Computed values

Hf3Mn3Ge2Si (P-62m) by DFT (r2SCAN) => lightness in the CIE L*a*b* color space 77, colour parameter a* -1, b* value 8, C* (CIELAB color) 8
RaInSb (Pnma) by r²SCAN+rVV10 => lightness in the CIE L*a*b* color space 73, colour parameter a* -3, b* value 2, C* (CIELAB color) 4
pentlandite-type Co8RhS8 by DFT (r2SCAN) => lightness in the CIE L*a*b* color space 81, colour parameter a* -3, b* value -2, C* (CIELAB color) 3
intermetallic Zr6AuAl (P4/mmm) by DFT (r2SCAN) => lightness in the CIE L*a*b* color space 81, colour parameter a* 1, b* value 6, C* (CIELAB color) 6
barium palladium arsenide BaPd2As2 (P21/m) by DFT (r2SCAN) => lightness in the CIE L*a*b* color space 73, colour parameter a* 4, b* value 29, C* (CIELAB color) 29
YIr2Al9 (I41/amd) by DFT (r2SCAN) => lightness in the CIE L*a*b* color space 81, colour parameter a* -1, b* value 2, C* (CIELAB color) 3
intermetallic La2RhAg2 (C2/m) by DFT (r2SCAN) => lightness in the CIE L*a*b* color space 75, colour parameter a* 2, b* value -1, C* (CIELAB color) 3
manganese gallium selenide Mn2GaSe4 (Fd-3m) by DFT (r2SCAN) => lightness in the CIE L*a*b* color space 56, colour parameter a* -4, b* value -9, C* (CIELAB color) 10
barium nickel silicide BaNi3Si2 (C2/m) by DFT (r2SCAN) => lightness in the CIE L*a*b* color space 77, colour parameter a* 2, b* value 9, C* (CIELAB color) 9
intermetallic BaAgZnSn2 (I-4m2) by DFT (r2SCAN) => lightness in the CIE L*a*b* color space 78, colour parameter a* -3, b* value -3, C* (CIELAB color) 4
lanthanum nickel boride LaNi4B (P6/mmm) by DFT (r2SCAN) => lightness in the CIE L*a*b* color space 81, colour parameter a* -1, b* value 6, C* (CIELAB color) 6
intermetallic TiCrRhAl (F-43m) by DFT (r2SCAN) => lightness in the CIE L*a*b* color space 78, colour parameter a* 0.00, b* value 4, C* (CIELAB color) 4